Computed values

FeZrBr6 in C2/m, Te substituting for Br (site 2 of 2), 1 in 24 by HSE06 (remark: doubtful: the run may have ended in a false, metastable or unconverged electronic or spin state) → largest on-site spin moment 3.639 μB
RhBO3 in R-3c, Ru substitutional on Rh, on 1 of 8 sublattice sites by AM05 (remark: doubtful: it includes the strain energy of another functional's geometry) → substitutional energy 0.17 eV